Calculated properties

At the DFT (LDA) level, Te_Cl in Ag₂ClF₂ in Fddd, No. 70 (1 in every 6 substituted) shows a DOS within ~0.4 eV of E_F of 0.515 states/eV per atom. According to DFT-PBEsol, Cs_K in orthorhombic potassium niobate (1 in every 6 substituted) has a theoretical maximum gap around the Fermi energy of 2.072 eV and a theoretical ε(lowest unoccupied) − ε(highest occupied) of 2.072 eV. According to DFT-PBEsol, a (110)-oriented TaWCr₂ surface in Fm3̄m, No. 225 (slab thickness = 4.3 Å) has a surface formation energy of 3.21 J m⁻². According to HSE12s, AgSn₄Sb₅ in I4/mmm, No. 139 has a DOS within ~0.2 eV of E_F of 0.443 states/eV per atom. At the r2SCAN+D3(BJ)-ATM level, Hf_Sc (14-fold site) in Sc₃Rh₄Zn in R3̄m, No. 166 (1 in every 12 substituted) shows a substitution energy of -0.08 eV. According to DFT-r2SCAN, the (10-10) surface of ZrNi3Ge2 in P63/mmc (3.4 Å film) has a vacuum work function of 4.51 eV. At the rVV10 level, AsP₃ in R3m, No. 160 shows a DOS within ~0.4 eV of E_F of 0.193 states/eV per atom. At the rev-vdW-DF2 level, v_Se⁰ in ordered WS₀.₅Se₀.₅Te in P3m1, No. 156 (24-atom simulation cell, with respect to the elemental phases) shows a defect formation energy of 3.25 eV. At the SCAN+rVV10 level, Ir substituting for Pt (next to 12 Pt) in RhPt4 in R-3m (1 in 28) (remark: doubtful: it includes the strain energy of another functional's geometry) shows a substitution energy of 0.36 eV. According to r2SCAN+rVV10, Cs₄CuNi₃As₄ in P1, No. 1 has a theoretical band gap E_g of 0.00 eV. According to DFT-PBEsol, Mn₄FeNi₅ in C2/m, No. 12 has a softest optical mode frequency at q = 0 (negative if unstable) of 89.23 cm⁻¹. At the PET-OMAD-S (machine-learned potential) level, ordered In₀.₂₅Al₀.₇₅P₀.₂₅As₀.₇₅ in R3m, No. 160 shows a ΔE_f of -0.38 eV per atom.